First-principles data

crystal; functional; remark; intrinsic activation energy of the surface step, from the adsorbed reactant [eV]
the reaction MoO2I* → MoOI* + O* on Mo(321); RPBE//rev-vdW-DF2; the top lies below the separated reactants or products; -0.10
CH₂C(C)C(C)CO* fragmentation step giving CH₂C(C)CC* + CO* on an Ru(0001) slab; optB88-vdW//rev-vdW-DF2; the same calculation in rev-vdW-DF2 missed its lab check; 0.61